SrMgO2 (P4/mmm) | DFT-PBEsol (remark: doubtful: the cell and its end members may not have kept one structure) | mixing enthalpy with respect to Fm-3m SrO and Fm-3m MgO: 358.7 meV/atom